When SnGe7 in P-4m2, no. 115 is calculated with optB86b-vdW, the energy of formation is 0.02 eV per atom.
When BaRh2GeP in I4mm, no. 107 is calculated with PBEsol, the energy of formation is -0.93 eV per atom.
When WCu in P-1, no. 2 is calculated with LDA (remark: doubtful: it includes the strain energy of another functional's geometry), the energy of formation is 0.39 eV per atom.
When Pt2SiGe in Pmc21, no. 26 is calculated with AM05 (remark: doubtful: it includes the strain energy of another functional's geometry), the energy of formation is -0.61 eV per atom.
We ran HSE06 on SrCaAuCu in Amm2, no. 38 (remark: doubtful: it includes the strain energy of another functional's geometry) and found that its energy of formation is -0.41 eV per atom.
We ran PET-OMat-S (machine-learned potential) on NiCu2Zn in P4/mmm and found that its energy of formation is -0.12 eV per atom.
We ran OFR2 on Mo3CP2 in R32, no. 155 and found that its energy of formation is -0.36 eV per atom.
When Ag2Cd2In2TeSe5 in P1, no. 1 is calculated with r2SCAN, the energy of formation is -0.56 eV per atom.